Calculated properties

Formula, Case, Functional, Remark, Height above the topmost non-hydrogen atom of the adsorbate-free surface [angstrom]
bare Ru(0001), "Cl atom (in Cl3Mo; bonded to Mo, and to Ru of the surface; Cl-Mo 2.36 Å, Cl-surface Ru 2.57 Å) of the adsorbed product of the step MoCl4* → MoCl3* + Cl* (earlier: MoCl5 dissociates at its bond to Cl), coverage 0.99 per nm²", r²SCAN+rVV10, the product may have lower forms, 2.6
clean (0001) face of Al₂O₃ in the alpha phase, "Cl atom (bonded to Ti, and to Al of the surface; Cl-Ti 2.66 Å, Cl-surface Al 2.21 Å; one of 2 alike) of intact adsorbed TiCl4, coverage 0.73 per nm²", r²SCAN+rVV10, "partly dissociated, with a bond stretched by over 18%", 2.4
pristine Ir(111), "C atom (bonded to O and 2 C, and to Ir of the surface; C-O 1.41 Å, C-C 1.44 to 1.50 Å, C-surface Ir 2.17 Å) of intact adsorbed acetylacetone (enol), coverage 0.98 per nm²", r²SCAN+rVV10, -, 2.2
H–Si(110) (one Si–H bond per top-layer atom), "Xe atom (no bond to the surface) of reacted XeF2 (split into Xe (with no bond to the surface) and 2 × F (on Si)), coverage 0.80 per nm²", r²SCAN+rVV10, other products may be lower, 4.0